Computed values

Formula; Space group; Method; 300 K mean free path of conduction electrons [nm]
Pd2AuCd; P4/mmm; phonons alone in PBEsol, at 300 K; 48.1
CaMgNi₂H₆ (calcium magnesium nickel hydride); #225; phonons alone in PBEsol, at 300 K; 23.4
Li₂Y₆N₇ (lithium yttrium nitride); #166; phonons alone in PBEsol, at 300 K; 4.1
Hf₂B₂C; #166; phonons alone in PBEsol, at 300 K; 39.9